Compound; Space group; System; Method; Result
WTiSi2C4; P3m1; P3m1 ordered phase, 30% dissimilar pairs; DFT (r2SCAN); "density ρ 5.981 g/cm^3; ⟨d_NN⟩ 1.932 Å; unit-cell parameter a 3.151 Å; length of lattice vector c 21.70 Å"
Mg2Y3; P4/mmm; P = 1.5 GPa; optPBE-vdW; mean atomic volume 27.5 Å³ per atom